Computed values

Formula  System  Theory  Remark  Standard Gibbs energy change at 25 °C [kJ/mol]
aqueous conversion of [Cd(H2PO4)(H2O)5]⁺ (octahedral, singlet, ligand bound by 1 phosphoryl O, protonated at phosphoryl O ×2) to [Cd(H2PO4)(H2O)4]⁺ (octahedral, singlet, ligand bound by 2 phosphoryl O, protonated at phosphoryl O ×2)  balanced by liquid water; ligand, in any protonation state: phosphate  PBE0-D3(BJ)/SMD//B3LYP-D4 with no outer waters  not checked against measurements  9.1
aqueous conversion of [Pb(HO2)(OH)(H2O)2] (distorted seesaw, singlet, ligand bound by 1 O, protonated at O) to [Pb(H2O2)(OH)2] (trigonal pyramidal, singlet, ligand bound by 1 OH, protonated at O and coordinated O)  balanced by liquid water; ligand, in any protonation state: peroxide  LC-ωPBE-D3(BJ)/SMD//B3LYP-D4 with no outer waters  not checked against measurements  -4.7
aqueous conversion of [InF(H2O)5]²⁺ (octahedral, singlet) to [InF(H2O)7]²⁺ (dodecahedral, singlet)  water in the balanced reaction taken as liquid  r²SCAN-D4/SMD//B3LYP-D4 with no outer waters  not checked against measurements  26.7
aqueous conversion of [Ta(H3SiO4)2(OH)3(H2O)] (distorted octahedral, singlet, ligand bound by 2 O, protonated at O ×6) to [Ta(H3SiO4)2(OH)3] (trigonal bipyramidal, singlet, ligand bound by 2 O, protonated at O ×6)  balanced by liquid water; ligand, in any protonation state: silicate  r²SCAN-D4/SMD//B3LYP-D4 with no outer waters  not checked against measurements  25.1